The initial uptake of MoF6 after the inhibitor 3-hexyne (100 Pa; a layer with a one-molecule gap in each cell wherever it stays) on clean W(110) vs. a-Si3N4 bearing 4.3 NH2/nm² and 4.3 NH/nm² (p_precursor = 10 Pa) was studied in transition-state theory on r²SCAN+rVV10 (no better than guessing on published processes) (remark: this method missed its lab check on sticking probabilities; first steps on ideal surfaces, not a film's selectivity; one patch of a glass that a learned potential made; the slab has a lower form; this approach missed its lab check on selectivity; uptake on W(110) may be too high), where its base-10 logarithm of the uptake rate on W(110) relative to Si3N4 at 250 °C equals 0.2, its base-10 logarithm of the uptake rate on W(110) relative to Si3N4 at 400 °C equals 1.0 and its base-10 logarithm of the uptake rate on W(110) relative to Si3N4 at 550 °C equals 1.7.